Within rSCAN, a C_N center (site 2 of 3) in Ga₂Al₂N₃As (Pm, #6) (doped with 16.7% carbon) is found to have a DOS within ~0.4 eV of E_F of 0.033 states/eV per atom.
Within DFT-PBEsol, the (112̄0) surface plane of HfZrN₂ (P6̄m2, #187) (7.9 Å thin film) is found to have a DOS within ~0.2 eV of E_F of 0.536 states/eV per atom.